Simulation summary

ωB97M-V/SMD//B3LYP-D4 with no outer waters run on monoanion [Ca(C2O4)(OH)(H2O)6]⁻ in water solution, distorted dodecahedral, singlet, ligand bound by 1 carboxyl O; ligand, in any protonation state: oxalate finished: Wiberg bond order from Ca to the ligand's carboxyl O = 0.07, Wiberg bond order from Ca to hydroxide = 0.06, lowest Wiberg bond order from Ca to water = 0.04, highest Wiberg bond order from Ca to water = 0.06